Computed values

Q: What does r²SCAN with half a core hole give for an O atom (neighbours Ga at 1.85 Å (which has 4 O), Zn at 1.91 Å (4 O), In at 2.23 Å (5 O), In at 2.24 Å (6 O); 3.13 Å from the defect) at an O vacancy (charge +2; the missing O was bonded to 1 In and 2 Ga; nearest metals Ga at 1.7 Å, Ga at 2.2 Å, In at 2.3 Å, Zn at 3.1 Å and In at 3.3 Å) in amorphous indium gallium zinc oxide with an atomic ratio of In:Ga:Zn = 2:1:1 (broadening of 1 eV, energy axis shifted so the ZnO peak matches experiment) (remark: such values missed their lab check; a learned potential made the glass; includes a lasting rearrangement of the glass)?
A: The 5th peak energy in O K-XANES (of 6 peaks) is 543.3 eV and the 6th peak energy in O K-XANES (of 6 peaks) is 546.2 eV.